| formula | space group | method | result |
|---|---|---|---|
| Bi2CoSbO8 | Cmmm | r²SCAN+U | elastic constant C11 300 GPa; elastic constant C12 15.3 GPa; elastic constant C13 153 GPa; elastic constant C22 360 GPa; elastic constant C23 88.7 GPa; elastic constant C33 313 GPa |
| Pd5B2 | #15 | DFT-r2SCAN | bulk modulus K 198 GPa |
| Ag3Gd3Ge2Si | #189 | DFT-r2SCAN | atomic volume 20.8 Å³ per atom |
| Zn2Rh | #62 | DFT-r2SCAN | unscreened intraband plasma energy 4.58 eV; unscreened plasma energy (minimum over polarisation directions) 3.40 eV; lowest plasmon excitation energy 15.66 eV; plasmonic figure of merit −ε′/ε″ at 633 nm 0.18; solar absorptance of an opaque sample 43 %; visible light transmittance of a 10 nm film 26 % |
| RbCu2SbBr6 | R-3 | r²SCAN+rVV10 | calculated Eg^dir (with SOC) 1.93 eV |
| Ba5GeSb2 | #62 | r²SCAN+rVV10 | VB1–VB2 splitting 0.00 eV |
| CsCdSb | P4/nmm | r²SCAN+rVV10 | atomic volume 35.8 Å³ per atom |
| SnSeS | #31 | r²SCAN+rVV10 shifted to the HSE06 gap | refractive index na at 589 nm 3.23; refractive index for 589 nm light polarised parallel to the b-axis 3.22; nc(589 nm) 3.25 |
| Ga2Rh9W | #123 | DFT-r2SCAN | real part of the dielectric function at 633 nm -1.4; ε2 at 633 nm 36 |
| SnZn2La5 | #140 | DFT-r2SCAN | total spin moment M_spin with spin–orbit coupling (SOC) 0.84 μB per formula unit |
| V6WMo2 | Fmmm | DFT-r2SCAN | shear modulus G 73.8 GPa; elastic modulus 199 GPa; Poisson ratio (ν) 0.35; density 8.93 g/cm3; modulus of hydrostatic compression 225 GPa; universal elastic anisotropy index 0.31 |
| Y2Co2Ag | P4/mbm | DFT-r2SCAN | Vzz at the Y nucleus 5.67 ×10²¹ V/m²; asymmetry parameter of the electric field gradient at Y 0.03; Vzz at the Co nucleus 3.42 ×10²¹ V/m²; asymmetry parameter of the electric field gradient at Co 0.38; Co NQCC (absolute value) 34.8 MHz; highest nuclear quadrupole resonance frequency of cobalt 7.34 MHz |